Simulation summary

We ran MACE-MPA-0 (machine-learned potential) on BaSrRuHfO₆ in No. 216 and found that its shear modulus (Hill average) is 80.32 GPa and its Young's modulus (Hill average) is 207.7 GPa. When TaW₄CN₄ in No. 187 is calculated with PET-OMAD-S (machine-learned potential), the shear modulus (Hill average) is 160.4 GPa, the Young's modulus (Hill average) is 418.4 GPa, the elastic constant C11 is 565.5 GPa, the elastic constant C12 is 217.4 GPa, the elastic constant C13 is 250.7 GPa and the elastic constant C33 is 649.3 GPa. We ran SevenNet-l3i5 (machine-learned potential) on scheelite NaReO₄ (on the lattice of AgReO4) and found that its shear modulus (Hill average) is 7.83 GPa, its Young's modulus (Hill average) is 20.90 GPa, its elastic constant C11 is 37.48 GPa, its elastic constant C12 is 3.75 GPa, its elastic constant C13 is 17.56 GPa and its elastic constant C33 is 43.26 GPa. We ran PET-OMat-S+D3(BJ) (machine-learned potential) on MoSeTe in No. 186 and found that its shear modulus (Hill average) is 38.87 GPa, its Young's modulus (Hill average) is 94.51 GPa, its elastic constant C11 is 162.2 GPa, its elastic constant C12 is 33.69 GPa, its elastic constant C13 is 16.72 GPa and its elastic constant C33 is 76.87 GPa. When tetragonal PdO is calculated with PBEsol, the shear modulus (Hill average) is 36.25 GPa, the Young's modulus (Hill average) is 102.0 GPa, the elastic constant C11 is 239.4 GPa, the elastic constant C12 is 109.6 GPa, the elastic constant C13 is 172.7 GPa and the elastic constant C33 is 349.3 GPa. When BiAl₃O₆ in No. 6 is calculated with SevenNet-l3i5 (machine-learned potential), the shear modulus (Hill average) is 28.33 GPa, the Young's modulus (Hill average) is 75.09 GPa, the Poisson's ratio (Hill average) is 0.325, the longitudinal speed of sound in a polycrystal is 5.014 km/s, the transverse speed of sound in a polycrystal is 2.551 km/s and the elastic Debye temperature is 347.2 K. We ran PBEsol on SrAl₂TiO₆ in No. 123 (on the lattice of SrAl2HfO6) and found that its shear modulus (Hill average) is 122.0 GPa, its Young's modulus (Hill average) is 300.3 GPa, its elastic constant C11 is 344.5 GPa, its elastic constant C12 is 136.6 GPa and its elastic constant C13 is 91.30 GPa. We ran MACE-MPA-0 (machine-learned potential) on CoNiSi₂P₂ in No. 160 and found that its shear modulus (Hill average) is 22.37 GPa, its Young's modulus (Hill average) is 64.15 GPa, its elastic constant C11 is 192.7 GPa, its elastic constant C12 is 144.0 GPa, its elastic constant C13 is 146.4 GPa and its elastic constant C33 is 187.8 GPa. When Hg₄SeTe₃ in No. 115 is calculated with Stillinger-Weber (force field), the shear modulus (Hill average) is 15.21 GPa, the Young's modulus (Hill average) is 40.96 GPa, the elastic constant C11 is 66.60 GPa, the elastic constant C12 is 29.76 GPa, the elastic constant C13 is 36.85 GPa and the elastic constant C33 is 59.38 GPa. We ran MACE-MPA-0 (machine-learned potential) on NiSi2 in Fm-3m and found that its shear modulus (Hill average) is 49.87 GPa, its Young's modulus (Hill average) is 135.8 GPa, its elastic constant C11 is 219.6 GPa, its elastic constant C12 is 135.8 GPa, its elastic constant C44 is 56.00 GPa and its Poisson's ratio (Hill average) is 0.362. We ran SevenNet-l3i5 (machine-learned potential) on HfMo₂N₃ in No. 164 and found that its shear modulus (Hill average) is 97.12 GPa, its Young's modulus (Hill average) is 266.0 GPa, its elastic constant C11 is 420.4 GPa, its elastic constant C12 is 254.1 GPa, its elastic constant C13 is 281.9 GPa and its elastic constant C33 is 659.3 GPa. We ran LDA on TiMoS₄ in No. 187 and found that its shear modulus (Hill average) is 32.74 GPa, its Young's modulus (Hill average) is 83.87 GPa, its elastic constant C11 is 207.8 GPa, its elastic constant C12 is 67.27 GPa, its elastic constant C13 is 16.36 GPa and its elastic constant C33 is 66.26 GPa.